compound & space group & system & functional & remark & result \\
\hline
rhombohedral Pr$_{3}$Th$_{5}$As$_{8}$ & R$\bar{3}$m & chlorine at an interstitial site ($\mathrm{Cl_{i}}$) & r2SCAN+rVV10 & sensitive to the k-mesh & binding energy of one added Cl atom 0.04 eV \\
tetragonal BiIn$_{3}$Te$_{2}$ & I4/mmm & chlorine at an interstitial site ($\mathrm{Cl_{i}}$) & r2SCAN+rVV10 & sensitive to the k-mesh, with the framework broken & binding energy of one added Cl atom 0.10 eV \\
Fe7Ni5 & Cmmm & interstitial Cl & r2SCAN meta-GGA & - & binding energy of one added Cl atom -3.65 eV; volume that one added Cl atom takes up 21.8 Å³; change of the cell's net moment with one Cl atom added 0.12 μB \\